{"compound": "bare Rh(111)", "system": "surface Rh atom (bonded to H and 9 Rh, and to C of the adsorbate; 0.1 Å above the adsorbate-free surface's top heavy atom; one of 2 alike) beside intact adsorbed Ru(EtCp)2, coverage 1.01 per nm²", "method": "r2SCAN on r2SCAN+rVV10 geometries", "remark": "partly dissociated, with a bond stretched by over 18%", "Rh Bader charge (ground state) [e]": 0.01, "Bader charge of Rh with the core hole (hole charge included) [e]": -0.10, "spread of the Rh 3d5/2 initial-state shifts across like atoms (highest minus lowest) [eV]": 0.13}